DFT results

Task: estimate the r2SCAN meta-GGA result for orthorhombic K2Be(C2O4)2 (potassium beryllium oxalate) (Pnma) (300 K).
Answer: median mean free path of heat carriers 9.0 nm, thermal-conductivity-weighted median phonon group velocity 2.2 km s⁻¹ and median phonon scattering time for heat-carrying modes 3.4 ps

Task: estimate the r2SCAN meta-GGA result for YNi2Ge2 (I4/mmm).
Answer: u_rms of Y along c at 298 K 0.087 angstrom, √⟨u_⊥c²⟩ of Y at 298 K 0.075 angstrom, u_rms of Ni along c at 298 K 0.085 angstrom, √⟨u_⊥c²⟩ of Ni at 298 K 0.100 angstrom, u_rms of Ge along c at 298 K 0.084 angstrom and √⟨u_⊥c²⟩ of Ge at 298 K 0.085 angstrom

Task: estimate the r²SCAN+rVV10 result for rhombohedral Al1 Bi1 Cd1 Te1 (R3m) (300 K).
Answer: frequency below which phonons contribute 50% of κL in 100 nm grains 42 cm^-1 and frequency below which phonons contribute 90% of κL in 100 nm grains 90 cm^-1

Q: What does r2SCAN meta-GGA give for rhombohedral Ba1 F6 Se1 (R-3m) (remark: has imaginary modes)?
A: The min. phonon freq. (imag. as negative) is -143 cm^-1 and the upper limit of the phonon spectrum is 557 cm^-1.

Task: estimate the HSE06 + SOC result for electrons in monoclinic Al2 Ba3 S6 (C2/c).
Answer: thermopower S with 1e+18 carriers/cm³ at 600 K -680 uV/K, thermopower S with 1e+19 carriers/cm³ at 600 K -482 uV/K, thermopower S with 1e+20 carriers/cm³ at 600 K -286 uV/K and thermopower S with 1e+21 carriers/cm³ at 600 K -107 uV/K

Q: What does HSE06 hybrid DFT give for electrons in xenotime-type dysprosium arsenate?
A: The largest ratio of power factor to scattering time at 300 K is 2.7 ×10¹⁰ W/(m K² s), the largest ratio of power factor to scattering time at 600 K is 7.6 ×10¹⁰ W/(m K² s) and the largest ratio of power factor to scattering time at 900 K is 14 ×10¹⁰ W/(m K² s).

Q: What does r²SCAN + SOC give for electrons in cubic potassium cadmium fluoride?
A: The thermopower S with 1e+18 carriers/cm³ at 300 K is -397 uV/K, the thermopower S with 1e+19 carriers/cm³ at 300 K is -207 uV/K and the thermopower S with 1e+20 carriers/cm³ at 300 K is -65 uV/K.

Q: What does r2SCAN meta-GGA give for trigonal KNiIO6 (potassium nickel(IV) periodate) (P312)?
A: The upper limit of the phonon spectrum is 721 cm^-1, the highest LO phonon frequency at Γ is 721 cm^-1, the phonon band centre is 401 cm^-1, the Debye temperature from the first moment of the phonon density of states is 768 K, the largest phonon DOS gap is 105 cm^-1 and the zero-point energy (ZPE) is 74.5 meV per atom.